When the gas-phase reaction Co(MeCp)(CO)2 + NH3 → Co(NH2)(CO)2 + MeCpH is calculated with PBE0-D3(BJ) (remark: not checked against measurements; the saddle lies below the separated products; the products need a change of spin; the barrier from the reactants' complex may be much higher), the activation enthalpy at 298 K (one step, from separated reactants) is 172.6 kJ/mol and the activation entropy at 298 K and 1 bar (one step, from separated reactants) is -148 J/(mol K).
When the gas-phase reaction SiI3OCH3 → SiHI3 + HCHO is calculated with rev-vdW-DF2//PBE0-D3(BJ) (remark: the same calculation in ωB97M-V missed its lab check on main-group barriers), the activation enthalpy at 298 K (one step) is 290.4 kJ/mol.
We ran ωB97M-V//ωB97X-D3(BJ) on RuF5 + N2H4 → Ru(NH2NH)F4 + HF (gas-phase protonolysis) (remark: this method missed its lab check on activation energies) and found that its activation enthalpy at 298 K (from separated reactants, doublet path) is -107.7 kJ/mol.
When the gas-phase reaction BF3 + H2O → BF2(OH) + HF is calculated with ωB97M-V//PBE0-D3(BJ) (remark: not checked against measurements; the barrier from the reactants' complex may be much higher), the activation enthalpy at 298 K (one step, from separated reactants) is 61.5 kJ/mol, the Gibbs energy of activation at 298 K and 1 bar (one step, from separated reactants) is 104 kJ/mol, the Gibbs energy of activation at 500 K and 1 bar (one step, from separated reactants) is 132 kJ/mol and the Gibbs energy of activation at 700 K and 1 bar (one step, from separated reactants) is 161 kJ/mol.